MACE-MPA-0 (machine-learned potential) gives a (010)-oriented surface of Si2CGe (space group Cm) (6.9 Å thick film) a surface energy of 1.10 J/m².
GGA-PBEsol gives the (010) surface of PtPdSi2 (space group P21/m) (5.3 Å film) a density of states within about 0.2 eV of the Fermi level of 0.390 states/eV per atom.
SevenNet-l3i5 (machine-learned potential) predicts that a (100)-oriented surface of Sr2HfRuO6 (strontium hafnium ruthenium oxide) (space group I4/m) (5.7 Å thick film) has a surface energy of 1.00 J/m².
HSEsol gives a sheet of GeAsSe (space group Pnna) (number of layers: 2) a calculated smallest direct gap of 2.563 eV.